HSE06 predicts that Sc on Hf's site next to interstitial H in monoclinic HfO2 (P21/c) (net spin 1 μB at charge -1 and 0 μB at charge -2) (remark: one charge is never the lowest (negative U); the pair isn't bound at some charges; the host also self-traps holes; such energies were too low in their lab check) has an E$_{em}$ for hole capture at q = -2 (vertical, if radiative) of 1.25 eV.

r2SCAN + Boltzmann transport with a constant mean free path gives shandite-type Pb$_2$Rh$_3$Se$_2$ (r2SCAN structure) (remark: this method missed its lab check; the mean Hall coefficient's sign depends on the scattering that is assumed) an ordinary Hall coefficient for B ∥ a and ω$_{cτ}$ ≪ 1 at 295 K (R$_H$ < 0 for electrons) of -2.75 ×10⁻¹⁰ m³/C, a low-field ordinary Hall coefficient R$_H$ at 295 K for B ∥ c of 0.278 ×10⁻¹⁰ m³/C and an ordinary Hall effect (OHE) coefficient averaged over orientations at 295 K (weak field, negative for electrons) of -1.74 ×10⁻¹⁰ m³/C.

harmonic transition-state theory on RPBE//rev-vdW-DF2 predicts that the surface reaction Al(CH$_3$)$_3$_ads → Al(CH$_3$)$_2$_ads + CH$_3$_ads on Mo(110) with a F precoverage of 10.7 × 10¹⁴ atoms/cm² (1.12 nm² cell) (remark: the layer has a lower arrangement that the search missed; the saddle has no imaginary mode on a rigid slab; the layer rearranges into a higher form than its reference, and a lower one may exist; may be too fast, as any rise to the separated fragments isn't counted) has a base-10 logarithm of the reaction probability per incident gas molecule at 300 °C, if not blocked by the layer of -7.3.

rev-vdW-DF2 gives NiH (Fm-3m) (remark: not checked against measurements) an enthalpy of formation at 298 K from solid Ni and H$_2$ gas at 1 bar (harmonic approximation) of -0.049 eV per atom.